* metal-insulator-metal stack (amorphous HfO$_2$, TiN(001) electrodes, O excess of 5.2 atoms/nm²), Hf atom (bonded to 6 O at 1.98 to 2.21 Å; 2.1 Å from the defect's centre; 5.4 Å into the amorphous HfO2 from the electrode's outer plane) at an O vacancy (4.2 Å into the amorphous HfO2 from the electrode's outer plane) in a stack: LAK ΔSCF on r2SCAN geometries (remark: atoms' shifts narrowly missed their lab check; one small model of the interface; the stack has a lower, rebuilt form; includes a wider rearrangement of the stack; the oxide's binding energies are probably too high) Hf 4f binding-energy shift from gaseous HfF$_4$ (Fermi-level reference for the solid, vacuum-level reference for the gas) -8.79 eV
* W(110)/a-HfO$_2$/W(110) stack with 6.2 extra O atoms per nm², Hf atom (bonded to 6 O at 2.01 to 2.66 Å and 1 W at 2.92 Å; 2.5 Å into the amorphous HfO2 from the electrode's outer plane) in a stack: PBEsol ΔSCF on r2SCAN geometries (remark: atoms' shifts narrowly missed their lab check; one small model of the interface; the stack has a lower, rebuilt form; a final state screened by an electron from the metal, up to 1 eV under the poorly screened one; the oxide's binding energies are probably too high) Hf 4f binding-energy shift from gaseous HfF$_4$ (Fermi-level reference for the solid, vacuum-level reference for the gas) -8.85 eV